Simulation summary

CHCHCHCCH adsorbed on the Si-terminated TaSi2(10-12) surface
functional: optB88-vdW//rev-vdW-DF2
remark: the same calculation in rev-vdW-DF2 missed its lab check
formation energy w.r.t. CH4(g) + H2(g): 5.20 eV

Y+Ta co-substituted Hf0.5Zr0.5O2 with the tetragonal P42/nmc structure (cation-site fractions: 3.12% Y, 3.12% Ta), no applied stress, one SQS realization with cell contents Hf15Zr15YTaO64
functional: r2SCAN
remark: the same calculation in r2SCAN+rVV10 missed its lab check
relative energy (polar Pca2_1 phase = 0): 50.4 meV per formula unit

WSi2, step along [1-10] on the (110) surface, C11b structure, unreconstructed, one layer high, from the vicinal (3 3 -2) surface with terraces 11.7 Å wide, second lowest-energy edge termination in PBEsol at midway chemical potentials, whose least coordinated atom is Si with 5 neighbours, stoichiometric
functional: PBEsol
E_step(unrelaxed) − E_step(relaxed) per step period: 324 meV
broken-bond count per step-edge repeat length (terrace contribution subtracted, neighbour cut-off 3.13 Å): 4
step-edge repeat length: 4.53 Å
height of the surface step: 2.27 Å

tetragonal SrTiO3 (I4/mcm, #140), complex of a hydrogen interstitial and the strontium vacancy, charge state 0, total spin 1/2, approximate point group C1
functional: PBEsol on HSE06 geometries
remark: this charge is never the stable one; some of the distortion may be the host's own
total spin-up minus spin-down population of the H atoms: 0.00 electrons
total spin-up minus spin-down population of the O atoms: 1.09 electrons
total spin-up minus spin-down population of the Sr atoms: -0.01 electrons
total spin-up minus spin-down population of the Ti atoms: -0.08 electrons

bare β-Si3N4(0001), band of the C-H stretch of CH3 bonded to N (the highest in wavenumber of 3 such; one mode per cell) at the reacting site after the step Hf(NEtMe)4 → Hf(NEtMe)3* + NEtMe*, 1.5 nm² cell
functional: PBEsol
remark: not checked against measurements; the product may have lower forms
IR band intensity per simulation cell (electric field along the surface normal): 1.1 km/mol

clean Ru(0001) surface, reaction C3H7ClSi* → C3H7* + ClSi* at a full inhibitor layer of trichloro(propyl)silane (bound by Si(nPr)Cl3 → SiC3H7Cl* + 2 Cl*; 1.3 per nm²), 1.57 nm² supercell
functional: r2SCAN+rVV10
remark: an unconfirmed saddle
Si–C separation at the saddle point for the bond that breaks: 2.23 Å
lower bound on the imaginary frequency of the transition state: 142 cm^-1

clean W(110) surface, reaction Hf(NEtMe)4 → Hf(NEtMe)3* + NEtMe* (Hf(NEtMe)4 = tetrakis(ethylmethylamido)hafnium) at a full inhibitor layer of pyridine (bound by pyridine → C5H4N* + ½ H2; 4.7 per nm²), less one molecule per cell,, 1.48 nm² slab cell, gas phase at 10 Pa
functional: transition-state theory on r2SCAN+rVV10
remark: not checked against measurements; from a constrained structure, not a true saddle; the final products' energy is unknown; with estimated vibrations
log₁₀ of the net reaction rate per surface site (s⁻¹) at 150 °C, side reactions ignored: -34.9
log₁₀ of the net reaction rate per surface site (s⁻¹) at 250 °C, side reactions ignored: -29.6
log₁₀ of the net reaction rate per surface site (s⁻¹) at 350 °C, side reactions ignored: -25.9

O-covered Mo(110) (0.50 ML, threefold sites, 2×1), C atom (in C4H10AlO; bonded to 3 H and Al) of reacted AlMe2(OiPr) (split into C4H10AlO (on Mo and O) and CH3 (on Mo)), surface coverage 0.89 nm⁻²
functional: r2SCAN ΔSCF on r2SCAN+rVV10 geometries
remark: not checked against measurements; other products may be lower; the hole is probably overscreened in this small cell
C 1s BE shift referenced to C with 3 H and one Al as bonded neighbours in Me2Al(OiPr) vapour, after addition of the adsorbate-free substrate's work function: -0.16 eV
final-state (screening) part of the C 1s shift (relative to C bonded to 3 H and Al in gaseous AlMe2(OiPr), after adding the adsorbate-free surface's work function): -1.39 eV